## substitutional Cu at a site 2.3 Å below the Ru(101̄1) surface
rev-vdW-DF2 results
height of Cu above the clean surface's top atoms: -2.35 Å
displacement of Cu from the lattice site: 0.07 Å
distance from Cu to the nearest Ru: 2.60 Å
Bader charge of Cu: 0.10 e
largest displacement of a host atom: 0.04 Å